{"compound": "YZr2Ga", "space_group": "Cmcm", "system": "(110) surface, 12.5 Å film", "method": "SCAN+rVV10", "work function [eV]": 3.23}
{"compound": "intermetallic BaPt4Al4", "system": "(101) surface slab, approximately 8 Å thick, indexed in the ordered unit cell, with Ga on the outermost Al sites", "method": "BEEF-vdW", "work function [eV]": 4.44}
{"compound": "intermetallic Pd3AuZn4", "space_group": "P4/mmm", "system": "(110) surface, film thickness 4.1 Å", "method": "vdW-DF2", "work function [eV]": 4.47}
{"compound": "ScCo2BSi", "space_group": "I4mm", "system": "(100) surface, 5.4 Å film", "method": "r2SCAN", "work function [eV]": 4.35}